DFT results

When La3YAl2 (space group Pmc21, no. 26) is calculated with r2SCAN, the unscreened plasma energy of free electrons is 1.93 eV, the least unscreened plasma energy over polarisations is 1.79 eV, the lowest plasmon is 11.65 eV, the plasmonic quality −ε1/ε2 at 633 nm is 0.23, the sunlight absorbed by an opaque piece is 39 % and the daylight through a 10 nm film is 21 %. When Sr4RhCu3 (space group Pmm2, no. 25) is calculated with r2SCAN, the reflectance (450 nm) is 46 %, the reflectance (550 nm) is 50 %, the reflectance (633 nm) is 51 % and the reflectance (650 nm) is 52 %. We ran r2SCAN on Ag6Ga2Al3 (space group R-3m) and found that its bulk modulus is 97 GPa. When SrAgSbTe3 (space group P21/m, no. 11) is calculated with r²SCAN+rVV10, the electrons per atom (filled shells, Ag 4d) is 9.9, the band centre from the valence band top (filled shells, Ag 4d) is -4.19 eV, the electrons per atom (filled shells, Sb 5s) is 2.0, the band centre from the valence band top (filled shells, Sb 5s) is -8.76 eV, the electrons per atom (filled shells, Sb 5p) is 2.6 and the electrons per atom (filled shells, Te 5s) is 1.9. When La2Zn2Ga (space group Cmmm, no. 65) is calculated with r2SCAN, the electrons per atom (filled shells, Ga 4s) is 1.3, the band centre from the Fermi level (filled shells, Ga 4s) is -5.87 eV, the electrons per atom (filled shells, Ga 4p) is 2.4 and the band centre from the Fermi level (filled shells, Ga 4p) is -1.41 eV. When Cs3Tl3PbCl8 (space group R-3m, no. 166) is calculated with r²SCAN+rVV10, the field gradient Vzz (Cs) is -7.57 ×10²¹ V/m², the field gradient's asymmetry (Cs) is 0.16, the quadrupole coupling size (Cs) is 0.628 MHz, the highest NQR line (Cs) is 0.134 MHz, the field gradient Vzz (Tl) is 4.79 ×10²¹ V/m² and the field gradient's asymmetry (Tl) is 0.20. When Li7PuO6 (space group R3, no. 146) is calculated with r2SCAN, the hole mass (in the ab plane) is 23 m_e and the hole mass (along c) is 7.0 m_e. When BaIr3Si2 (space group P6/mmm) is calculated with r2SCAN, the field gradient Vzz (Ba) is 18.7 ×10²¹ V/m², the field gradient's asymmetry (Ba) is 0.00, the quadrupole coupling size (Ba) is 107 MHz, the highest NQR line (Ba) is 53.3 MHz, the field gradient Vzz (Si) is -2.08 ×10²¹ V/m² and the field gradient's asymmetry (Si) is 0.00. We ran r²SCAN+rVV10 on CsSmS2 (space group R-3m, no. 166) and found that its electron mass (in the ab plane) is 0.45 m_e and its electron mass (along c) is 0.59 m_e. When Sc2HI3 (space group C2/m) is calculated with r²SCAN+rVV10, the sizes of spin moments (with spin-orbit coupling, Sc) is 0.23 μB. When ZrMn4Al (space group F-43m) is calculated with r2SCAN, the interband ε2 (3 eV) is 15 and the interband ε2 (5 eV) is 8.5. We ran r2SCAN on CrFeRh4Ga2 (space group P4/mmm) and found that its plasma frequency is 1.81 eV, its rms Fermi velocity is 2.95 ×10⁵ m/s, its resistivity times mean free path is 49.2 ×10⁻¹⁶ Ω m², its lowest plasma frequency is 1.71 eV, its highest plasma frequency is 1.86 eV and its resistivity times mean free path along best axis is 47.5 ×10⁻¹⁶ Ω m². We ran r2SCAN on Y4In3 (space group R-3, no. 148) and found that its formation energy is -0.55 eV per atom. We ran r2SCAN on Sr3Ir2Ga4 (space group C2/m, no. 12) and found that its states at the Fermi level per eV per atom of its element (Sr 4d) is 0.40, its states at the Fermi level per eV per atom of its element (Ir 5d) is 0.50, its states at the Fermi level per eV per atom of its element (Ga 4s) is 0.036 and its states at the Fermi level per eV per atom of its element (Ga 4p) is 0.55. We ran r2SCAN on Sr3Ir4Zn4 (space group I-43m) and found that its mean Bader charge (Sr) is 1.37 e, its mean Bader charge (Ir) is -1.03 e and its mean Bader charge (Zn) is 0.00 e. We ran r2SCAN on BaSrIn (space group Pnma) and found that its mean Bader basin volume (Ba) is 35.1 Å³, its mean Bader basin volume (Sr) is 27.2 Å³ and its mean Bader basin volume (In) is 63.9 Å³. We ran r2SCAN on Tb3Si2O6Cl5 (space group C2/m) and found that its bulk modulus is 59 GPa. We ran HSE06 on KPb2CrBr8 (space group P2/m, no. 10) and found that its sizes of the largest moments within atomic spheres (Cr) is 2.94 μB. We ran r2SCAN on YCo2GeB (space group I4mm, no. 107) and found that its interband ε2 (0.5 eV) is 31, its interband ε2 (0.75 eV) is 20, its interband ε2 (1 eV) is 23, its interband ε2 (1.25 eV) is 24, its interband ε2 (1.5 eV) is 19 and its interband ε2 (2 eV) is 15. We ran r2SCAN on Pd5Ag2 (space group R-3m, no. 166) and found that its mean Bader charge (Pd) is -0.06 e and its mean Bader charge (Ag) is 0.14 e. We ran r2SCAN on La3Ag3Zn8 (space group Immm) and found that its states at the Fermi level is 0.53 per eV per atom. We ran HSE06 on Ce4MgTi3O12 (space group P-1, no. 2) and found that its calculated least direct gap is 1.54 eV. When MgCdBr4 (space group R-3m) is calculated with r²SCAN+rVV10, the mean Bader charge (Mg) is 1.71 e, the mean Bader charge (Cd) is 1.07 e and the mean Bader charge (Br) is -0.70 e. When CaCoNpO6 (space group P-31c, no. 163) is calculated with r²SCAN+U, the nearest neighbours (Co–O) is 1.91 Å, the nearest neighbours (Np–O) is 2.01 Å and the nearest neighbours (Ca–O) is 2.36 Å.